Computed values

With SevenNet-0 (machine-learned potential), we obtain for ScInGa2S6 (R3) an elastic tensor component C44 of 19.41 GPa, a Hill-averaged Poisson ratio of 0.371, a speed of sound (longitudinal, polycrystalline) of 5.055 km/s, a transverse sound velocity vt of the polycrystalline aggregate of 2.290 km/s and a Debye temperature derived from elastic moduli of 281.6 K.